Calculated properties

crystal & symmetry & theory & result \\
\hline
Mo$_8$Nb & No. 139 & r²SCAN & 4d-projected electron count per Nb site in the occupied bands 4.1; occupied Nb 4d band center relative to the Fermi level -2.60 eV; 4d-projected electron count per Mo site in the occupied bands 5.1; occupied Mo 4d band center relative to the Fermi level -2.82 eV \\
Ru$_6$La$_2$CaP$_6$ & No. 71 & r²SCAN & 5d-projected electron count per La site in the occupied bands 2.1; occupied La 5d band center relative to the Fermi level -3.13 eV; 4f-projected electron count per La site in the occupied bands 0.2; occupied La 4f band center relative to the Fermi level -1.94 eV; 4d-projected electron count per Ru site in the occupied bands 7.4; occupied Ru 4d band center relative to the Fermi level -3.17 eV \\
C$_{12}$H$_{16}$K$_2$N$_{12}$O$_{16}$Zn & No. 12 & r²SCAN+rVV10 & 3p-projected electron count per K site in the occupied bands 6.0; occupied K 3p band centre relative to the VBM -10.34 eV; 3d-projected electron count per Zn site in the occupied bands 10; occupied Zn 3d band centre relative to the VBM -3.45 eV; 2p-projected electron count per C site in the occupied bands 1.8; occupied C 2p band centre relative to the VBM -6.37 eV \\
Sn$_7$Mn$_2$Y$_3$ & No. 65 & r²SCAN & 4d-projected electron count per Y site in the occupied bands 2.1; occupied Y 4d band center relative to the Fermi level -2.38 eV; 3d-projected electron count per Mn site in the occupied bands 5.8; occupied Mn 3d band center relative to the Fermi level -2.87 eV; 5s-projected electron count per Sn site in the occupied bands 1.5; occupied Sn 5s band center relative to the Fermi level -7.58 eV \\
Sn$_2$NpNaI$_8$ & No. 10 & r²SCAN+U & 5p-projected electron count per I site in the occupied bands 5.3; occupied I 5p band centre relative to the VBM -1.95 eV \\
Cu$_6$OF$_{11}$ & No. 1 & r²SCAN & 3d-projected electron count per Cu site in the occupied bands 9.1; occupied Cu 3d band centre relative to the VBM -2.29 eV; 2p-projected electron count per O site in the occupied bands 5.0; occupied O 2p band centre relative to the VBM -2.60 eV; 2p-projected electron count per F site in the occupied bands 5.7; occupied F 2p band centre relative to the VBM -4.48 eV \\
La$_3$O$_2$N & No. 70 & r²SCAN & 2p-projected electron count per N site in the occupied bands 3.9; occupied N 2p band center relative to the Fermi level -3.06 eV \\
KRbCs$_2$F$_4$ & No. 10 & r²SCAN & 2p-projected electron count per F site in the occupied bands 5.8; occupied F 2p band centre relative to the VBM -0.44 eV \\
MnAgCaCl$_6$ & No. 163 & r²SCAN+U & 4d-projected electron count per Ag site in the occupied bands 9.7; occupied Ag 4d band center relative to the Fermi level -2.49 eV; 3d-projected electron count per Mn site in the occupied bands 5.1; occupied Mn 3d band center relative to the Fermi level -3.63 eV; 3p-projected electron count per Cl site in the occupied bands 5.6; occupied Cl 3p band center relative to the Fermi level -2.43 eV \\
CrMgAgCl$_6$ & No. 163 & r²SCAN+U & 4d-projected electron count per Ag site in the occupied bands 9.9; occupied Ag 4d band centre relative to the VBM -1.47 eV; 3d-projected electron count per Cr site in the occupied bands 4.4; occupied Cr 3d band centre relative to the VBM -2.59 eV; 3p-projected electron count per Cl site in the occupied bands 5.6; occupied Cl 3p band centre relative to the VBM -2.57 eV \\
Sn$_2$Au$_{15}$Ca$_2$ & No. 166 & r²SCAN & 5d-projected electron count per Au site in the occupied bands 9.8; occupied Au 5d band center relative to the Fermi level -4.49 eV; 5s-projected electron count per Sn site in the occupied bands 1.7; occupied Sn 5s band center relative to the Fermi level -7.14 eV; 5p-projected electron count per Sn site in the occupied bands 2.8; occupied Sn 5p band center relative to the Fermi level -3.35 eV \\
YBa$_2$F$_8$ & No. 12 & r²SCAN & 5p-projected electron count per Ba site in the occupied bands 5.9; occupied Ba 5p band center relative to the Fermi level -8.23 eV; 4d-projected electron count per Y site in the occupied bands 0.9; occupied Y 4d band center relative to the Fermi level -2.11 eV; 2p-projected electron count per F site in the occupied bands 5.6; occupied F 2p band center relative to the Fermi level -1.33 eV \\
ReO$_2$F$_3$ & No. 14 & r²SCAN+rVV10 & 5d-projected electron count per Re site in the occupied bands 3.7; occupied Re 5d band centre relative to the VBM -4.46 eV; 2p-projected electron count per O site in the occupied bands 4.4; occupied O 2p band centre relative to the VBM -1.85 eV; 2p-projected electron count per F site in the occupied bands 5.5; occupied F 2p band centre relative to the VBM -2.72 eV \\
RbPbSb & P63mc & r²SCAN+rVV10 & 4p-projected electron count per Rb site in the occupied bands 6.0; occupied Rb 4p band centre relative to the VBM -12.35 eV; 6s-projected electron count per Pb site in the occupied bands 1.8; occupied Pb 6s band centre relative to the VBM -8.39 eV; 6p-projected electron count per Pb site in the occupied bands 2.5; occupied Pb 6p band centre relative to the VBM -2.32 eV \\
InCoZr & No. 189 & r²SCAN & 5p-projected electron count per In site in the occupied bands 2.4; occupied In 5p band center relative to the Fermi level -2.71 eV \\
Ba$_2$SiS$_8$O$_{28}$ & No. 14 & r²SCAN & 5p-projected electron count per Ba site in the occupied bands 6.0; occupied Ba 5p band centre relative to the VBM -9.92 eV; 3p-projected electron count per Si site in the occupied bands 1.0; occupied Si 3p band centre relative to the VBM -8.60 eV; 3p-projected electron count per S site in the occupied bands 1.3; occupied S 3p band centre relative to the VBM -6.57 eV \\